DFT results

Within LAK on r²SCAN geometries, a Zn atom (bonded to 4 O; 2.57 Å from the defect) at interstitial H (charge +1; as a hydroxyl; nearest metals Zn at 2.4 Å, Zn at 2.5 Å, Zn at 2.6 Å, Ga at 2.6 Å and In at 2.6 Å) in amorphous InGaZnO4 (cooled at 270 K/ps) (remark: such values missed their lab check; a learned potential made the glass) is found to have a quadrupole coupling C_Q of ⁶⁷Zn of -17.3 MHz.